First-principles data

amorphous In-Ga mixed oxide with a molar In-to-Ga ratio of 1:1, O atom (bonded to 2 In and 1 Ga; 3.19 Å from the defect) at interstitial H (charge -1; as H on metal; nearest metals Ga at 1.6 Å, In at 2.0 Å, Ga at 2.7 Å, In at 2.7 Å and Ga at 3.3 Å) | HSE06 on r2SCAN geometries (remark: such values missed their lab check; a learned potential made the glass; usually not the lowest form at this charge) | nuclear quadrupole coupling constant C_Q of ¹⁷O: 5.43 MHz
amorphous In-Zn mixed oxide with a molar In-to-Zn ratio of 2:1, O atom (of a hydroxyl; neighbours Zn at 1.99 Å (which has 4 O), In at 2.30 Å (6 O), In at 2.46 Å (6 O); H at 0.983 Å; 0.98 Å from the defect) at interstitial H (charge +1; as a hydroxyl; nearest metals Zn at 2.4 Å, Zn at 2.6 Å, In at 2.7 Å, In at 2.9 Å and In at 2.9 Å) | HSE06 on r2SCAN geometries (remark: such values missed their lab check; a learned potential made the glass) | nuclear quadrupole coupling constant C_Q of ¹⁷O: -5.26 MHz | asymmetry parameter of the nuclear quadrupole interaction: 0.45
a-In–Ga–Zn–O with cation ratio In:Ga:Zn = 2:3:1, O atom (bonded to 1 Ga and 2 Zn; 2.90 Å from the defect) at interstitial H (charge -1; as a hydroxyl; nearest metals Ga at 2.3 Å, In at 2.8 Å, In at 2.8 Å, In at 2.9 Å and Ga at 2.9 Å) | HSE06 on r2SCAN geometries (remark: such values missed their lab check; a learned potential made the glass; metals trap two of the electrons, and in HSE06 such forms are almost never as stable as charge +1; includes a lasting rearrangement of the glass) | nuclear quadrupole coupling constant C_Q of ¹⁷O: 4.69 MHz
a-In–Ga–Zn–O with cation ratio In:Ga:Zn = 1:1:2, O atom (bonded to 1 In and 3 Zn; 2.94 Å from the defect) at interstitial H (charge -1; as H on metal; nearest metals Ga at 1.7 Å, In at 1.9 Å, Zn at 2.8 Å, Zn at 2.9 Å and Zn at 3.2 Å) | HSE06 on r2SCAN geometries (remark: such values missed their lab check; a learned potential made the glass; usually not the lowest form at this charge) | nuclear quadrupole coupling constant C_Q of ¹⁷O: 2.23 MHz
amorphous Ga-Zn mixed oxide with a molar Ga-to-Zn ratio of 2:1, O atom (bonded to 3 Ga; 3.14 Å from the defect) at an O vacancy (charge +2; the missing O was bonded to 2 Ga and 1 Zn; nearest metals Ga at 2.0 Å, Ga at 2.3 Å, Zn at 2.5 Å, Ga at 3.1 Å and Ga at 3.4 Å) | HSE06 on r2SCAN geometries (remark: such values missed their lab check; a learned potential made the glass; includes a lasting rearrangement of the glass) | nuclear quadrupole coupling constant C_Q of ¹⁷O: 6.36 MHz
InGaZnO4 in a low-density amorphous state at 5.24 g/cm³, O atom (neighbours Ga at 1.86 Å (which has 3 O), Zn at 1.99 Å (4 O), In at 2.09 Å (5 O); 2.78 Å from the defect) at an O vacancy (charge 0; the missing O was bonded to 2 Ga and 1 Zn; nearest metals Ga at 1.3 Å, Ga at 1.5 Å, Zn at 3.1 Å, Ga at 3.9 Å and In at 3.9 Å) | HSE06 on r2SCAN geometries (remark: such values missed their lab check; a learned potential made the glass) | nuclear quadrupole coupling constant C_Q of ¹⁷O: 5.87 MHz | asymmetry parameter of the nuclear quadrupole interaction: 0.29
amorphous In2O3, O atom (bonded to 3 In; to 4 In without the defect; 3.06 Å from the defect) at an O vacancy holding one H (charge +1; as H on metal; the missing O was bonded to 4 In; nearest metals In at 2.0 Å, In at 2.3 Å, In at 2.4 Å, In at 2.8 Å and In at 4.0 Å) | r2SCAN (remark: such values missed their lab check; a learned potential made the glass) | nuclear quadrupole coupling constant C_Q of ¹⁷O: 5.09 MHz | asymmetry parameter of the nuclear quadrupole interaction: 0.15
amorphous In-Ga mixed oxide with a molar In-to-Ga ratio of 1:5, O atom (bonded to 3 Ga; to 4 Ga without the defect; 2.95 Å from the defect) at an O vacancy (charge 0; the missing O was bonded to 3 Ga; nearest metals Ga at 1.5 Å, Ga at 1.8 Å, Ga at 2.4 Å, Ga at 2.9 Å and In at 3.6 Å) | HSE06 on r2SCAN geometries (remark: such values missed their lab check; a learned potential made the glass) | nuclear quadrupole coupling constant C_Q of ¹⁷O: -3.47 MHz
amorphous Ga-Zn mixed oxide with a molar Ga-to-Zn ratio of 5:1, O atom (bonded to 2 Ga and 1 Zn at 1.82 to 2.02 Å), quenched, defect-free, sample ID 3 | r2SCAN with semicore states (remark: such values missed their lab check; a learned potential made the glass) | nuclear quadrupole coupling constant C_Q of ¹⁷O: 6.59 MHz
a-In–Ga–Zn–O with cation ratio In:Ga:Zn = 1:3:2, O atom (neighbours Ga at 1.85 Å (which has 4 O), Zn at 1.93 Å (4 O), In at 2.12 Å (4 O); 2.63 Å from the defect) at an O vacancy (charge +2; the missing O was bonded to 2 Ga; nearest metals Ga at 1.6 Å, Ga at 2.7 Å, Zn at 2.8 Å, Ga at 3.1 Å and In at 3.5 Å) | HSE06 on r2SCAN geometries (remark: such values missed their lab check; a learned potential made the glass; includes a lasting rearrangement of the glass) | nuclear quadrupole coupling constant C_Q of ¹⁷O: 6.26 MHz | asymmetry parameter of the nuclear quadrupole interaction: 0.13
a-In–Ga–Zn–O with cation ratio In:Ga:Zn = 10:1:1, O atom (neighbours Zn at 1.88 Å (which has 3 O), In at 2.18 Å (5 O), In at 2.29 Å (6 O), In at 2.36 Å (6 O); 2.85 Å from the defect) at an O vacancy (charge +2; the missing O was bonded to 2 In and 1 Zn; nearest metals In at 2.4 Å, Zn at 2.5 Å, In at 2.6 Å, In at 3.3 Å and In at 3.6 Å) | r2SCAN (remark: such values missed their lab check; a learned potential made the glass; the structure isn't a minimum in HSE06; includes a lasting rearrangement of the glass; the sign means little, as η is near 1) | nuclear quadrupole coupling constant C_Q of ¹⁷O: 1.50 MHz | asymmetry parameter of the nuclear quadrupole interaction: 0.94
amorphous Ga2O3 (a-Ga2O3), O atom (bonded to 3 Ga; 3.65 Å from the defect) at an O vacancy holding two H (charge 0; as two H on metals; the missing O was bonded to 3 Ga; nearest metals Ga at 1.6 Å, Ga at 2.0 Å, Ga at 2.1 Å, Ga at 3.0 Å and Ga at 3.6 Å) | HSE06 on r2SCAN geometries (remark: such values missed their lab check; a learned potential made the glass) | nuclear quadrupole coupling constant C_Q of ¹⁷O: 5.38 MHz
amorphous In-Ga-Zn oxide (In:Ga:Zn = 1:4:1), O atom (bonded to 1 In, 1 Ga and 1 Zn; 3.45 Å from the defect) at interstitial H (charge +1; as a hydroxyl; nearest metals Ga at 2.4 Å, Ga at 2.4 Å, Ga at 2.7 Å, In at 3.1 Å and Ga at 3.1 Å) | HSE06 on r2SCAN geometries (remark: such values missed their lab check; a learned potential made the glass) | nuclear quadrupole coupling constant C_Q of ¹⁷O: 5.16 MHz
amorphous Ga-Zn mixed oxide with a molar Ga-to-Zn ratio of 1:2, O atom (bonded to 2 Ga and 1 Zn; to 2 Ga and 2 Zn without the defect; 2.93 Å from the defect) at interstitial H (charge -1; as H on metal; nearest metals Zn at 1.6 Å, Zn at 1.7 Å, Ga at 2.7 Å, Zn at 3.0 Å and Ga at 3.5 Å) | HSE06 on r2SCAN geometries (remark: such values missed their lab check; a learned potential made the glass; usually not the lowest form at this charge; includes a lasting rearrangement of the glass) | nuclear quadrupole coupling constant C_Q of ¹⁷O: 3.91 MHz
amorphous Ga-Zn mixed oxide with a molar Ga-to-Zn ratio of 1:1, O atom (bonded to 1 Ga and 3 Zn; 2.77 Å from the defect) at interstitial H (charge +1; as a hydroxyl; nearest metals Zn at 2.3 Å, Ga at 2.3 Å, Zn at 2.4 Å, Ga at 2.6 Å and Ga at 2.6 Å) | HSE06 on r2SCAN geometries (remark: such values missed their lab check; a learned potential made the glass) | nuclear quadrupole coupling constant C_Q of ¹⁷O: -3.42 MHz
amorphous In-Ga-Zn oxide (In:Ga:Zn = 2:1:1), O atom (bonded to 3 Ga; 3.27 Å from the defect) at an O vacancy holding one H (charge -1; as H on metal; the missing O was bonded to 1 In, 1 Ga and 1 Zn; nearest metals Zn at 1.5 Å, Ga at 1.8 Å, In at 2.0 Å, Ga at 2.7 Å and Zn at 3.5 Å) | r2SCAN (remark: such values missed their lab check; a learned potential made the glass; the structure isn't a minimum in HSE06; it may ionize in a larger cell; metals trap two of the electrons, and in HSE06 such forms are almost never as stable as charge +1) | nuclear quadrupole coupling constant C_Q of ¹⁷O: 4.12 MHz | asymmetry parameter of the nuclear quadrupole interaction: 0.05
a-In–Ga–Zn–O with cation ratio In:Ga:Zn = 2:1:2, O atom (bonded to 1 In, 1 Ga and 1 Zn at 1.82 to 2.17 Å), quenched, defect-free, sample ID 5 | LAK on r2SCAN geometries (remark: such values missed their lab check; a learned potential made the glass) | nuclear quadrupole coupling constant C_Q of ¹⁷O: 4.84 MHz
a-In–Ga–Zn–O with cation ratio In:Ga:Zn = 5:1:3, O atom (bonded to 2 In and 2 Zn; 2.92 Å from the defect) at two interstitial H from a split H2 (charge 0; as one H on metal and a hydroxyl; the metals nearest to either H are Zn at 1.7 Å, Zn at 2.0 Å, In at 2.5 Å, In at 2.6 Å and In at 2.6 Å) | HSE06 on r2SCAN geometries (remark: such values missed their lab check; a learned potential made the glass) | nuclear quadrupole coupling constant C_Q of ¹⁷O: 3.76 MHz
amorphous In-Zn mixed oxide with a molar In-to-Zn ratio of 5:1, O atom (bonded to 3 In and 1 Zn; 2.76 Å from the defect) at interstitial H (charge +1; as a hydroxyl; nearest metals Zn at 2.4 Å, In at 2.6 Å, In at 2.7 Å, In at 2.8 Å and Zn at 2.8 Å) | LAK on r2SCAN geometries (remark: such values missed their lab check; a learned potential made the glass) | nuclear quadrupole coupling constant C_Q of ¹⁷O: 2.93 MHz
a-In–Ga–Zn–O with cation ratio In:Ga:Zn = 5:1:6, O atom (bonded to 3 In and 1 Ga; 3.12 Å from the defect) at interstitial H (charge +1; as a hydroxyl; nearest metals In at 2.6 Å, Zn at 2.7 Å, In at 2.8 Å, In at 2.8 Å and Ga at 2.9 Å) | LAK on r2SCAN geometries (remark: such values missed their lab check; a learned potential made the glass) | nuclear quadrupole coupling constant C_Q of ¹⁷O: -1.63 MHz
amorphous In-Ga mixed oxide with a molar In-to-Ga ratio of 2:1, O atom (bonded to 2 In and 2 Ga; 2.91 Å from the defect) at interstitial H (charge +1; as a hydroxyl; nearest metals In at 2.5 Å, In at 2.6 Å, In at 2.8 Å, Ga at 2.9 Å and In at 3.0 Å) | HSE06 on r2SCAN geometries (remark: such values missed their lab check; a learned potential made the glass; includes a lasting rearrangement of the glass) | nuclear quadrupole coupling constant C_Q of ¹⁷O: 2.17 MHz
amorphous In-Zn mixed oxide with a molar In-to-Zn ratio of 1:3, O atom (bonded to 1 In and 3 Zn; 3.39 Å from the defect) at an O vacancy holding one H (charge -1; as H on metal; the missing O was bonded to 1 In and 3 Zn; nearest metals Zn at 1.9 Å, Zn at 2.0 Å, Zn at 2.1 Å, In at 2.2 Å and Zn at 3.1 Å) | LAK on r2SCAN geometries (remark: such values missed their lab check; a learned potential made the glass; it may ionize in a larger cell; metals trap two of the electrons, and in HSE06 such forms are almost never as stable as charge +1; the sign means little, as η is near 1) | nuclear quadrupole coupling constant C_Q of ¹⁷O: -2.03 MHz
amorphous In-Ga-Zn oxide (In:Ga:Zn = 3:1:1), O atom (bonded to 3 In and 1 Ga; 3.55 Å from the defect) at interstitial H (charge +1; as a hydroxyl; nearest metals Zn at 2.3 Å, In at 2.6 Å, In at 2.6 Å, In at 2.6 Å and In at 3.0 Å) | HSE06 on r2SCAN geometries (remark: such values missed their lab check; a learned potential made the glass; the structure isn't a minimum in HSE06; includes a lasting rearrangement of the glass; the sign means little, as η is near 1) | nuclear quadrupole coupling constant C_Q of ¹⁷O: -1.95 MHz
a-In–Ga–Zn–O with cation ratio In:Ga:Zn = 2:1:3, O atom (bonded to 3 In and 1 Zn; 3.31 Å from the defect) at an O vacancy holding one H (charge -1; as H on metal; the missing O was bonded to 1 In and 2 Zn; nearest metals Zn at 1.2 Å, In at 1.8 Å, Zn at 2.0 Å, Zn at 3.2 Å and Zn at 3.3 Å) | LAK on r2SCAN geometries (remark: such values missed their lab check; a learned potential made the glass; it may ionize in a larger cell; metals trap two of the electrons, and in HSE06 such forms are almost never as stable as charge +1) | nuclear quadrupole coupling constant C_Q of ¹⁷O: -3.49 MHz